First-principles data

Within optB88-vdW//rev-vdW-DF2, the CH₃Cl adsorbate on Mo(321) (remark: the same calculation in rev-vdW-DF2 missed its lab check on binding energies) is found to have a harmonic free energy of adsorption at 10 Pa (200 °C) of 0.21 eV, a harmonic free energy of adsorption at 10 Pa (300 °C) of 0.43 eV and a harmonic free energy of adsorption at 10 Pa (400 °C) of 0.64 eV.